At the PBEsol on HSE06 geometries level, a complex of a substitutional zirconium impurity at the aluminum site and a substitutional hafnium impurity at the aluminum site in alpha-alumina (charge -1, spin 1/2, about C1 symmetry, nucleus: Al with 6 O at 1.82 to 1.99 Å, 3.23 Å from the atom with the most spin) shows a ²⁷Al quadrupolar coupling constant of -4.25 MHz and a net unpaired spin inside the atomic Voronoi polyhedron of 0.008 electrons. According to HSE06, a complex of a substitutional titanium impurity at the aluminum site and a substitutional oxygen impurity at the nitrogen site in AlN (aluminum nitride) (charge -1, spin 3/2, about C1 symmetry, nucleus: Al with 4 N at 1.81 to 1.90 Å, 3.2 Å from the atom with the most spin) has a ²⁷Al quadrupolar coupling constant of -5.18 MHz, a nuclear quadrupole coupling asymmetry η of 0.41, a net unpaired spin inside the atomic Voronoi polyhedron of 0.013 electrons, a spin-up minus spin-down s occupation in the atom's PAW sphere of 0.004 electrons, a site-projected net spin of p character (PAW sphere) of 0.005 electrons and a d-projected spin magnetization within the atom's PAW sphere of 0.001 electrons.